RbHfTiN3 (Cmcm)
functional: HSE06
calculated energy band gap: 2.01 eV

Sc₃SeS₃ (I4₁32)
functional: r2SCAN
shear modulus: 44 GPa
tensile modulus: 110 GPa

Ra2Ca2Bi2S (I4/mmm)
functional: r²SCAN+rVV10
ρ_calc: 6.22 g cm⁻³
formation energy with respect to competing phases: -33 meV atom⁻¹
cohesion energy: 3.78 eV/atom

Ba₅Ru₂O₉(O₂) (C2/c), (001)-oriented surface
functional: r2SCAN
E_surf: 0.71 J m-2

Ta₃Ru₃Pt₂ (112) (Pmmm)
functional: r2SCAN
E_surf: 2.44 J m-2

LaMg5Pd2 (Immm)
functional: MS2
ΔHf: -0.41 eV/atom

Ti₃GaC (Cmcm)
functional: PBEsol
ΔHf: -0.72 eV/atom

TlSmS₂ (R3̄m)
functional: HSE06
remark: 4f levels left out
calculated minimum vertical gap between the valence and conduction bands: 3.09 eV

NiPdGe2 (P21/m)
functional: r2SCAN
cell volume per atom: 14.7 A^3/atom

Rb₂TiTe₃O₁₂ (R3̄m)
functional: DD-RSH-CAM with spin-orbit coupling
calculated energy band gap: 5.08 eV

YScSi₂O₇ (C2)
functional: an optimally tuned hybrid (PBE-based)
tuned short-range Fock exchange fraction α: 32.7 %
WF spread Ω for the orbital used to tune the hybrid: 0.92 Å²

Ag3VO4 (C2/c)
functional: DD-r²SCANH with spin-orbit coupling
Eg^dir − Eg (DD-r2SCANH): 0.43 eV